- Li10Ge5IrO18 (P1): r2SCAN formation energy -1.93 eV/atom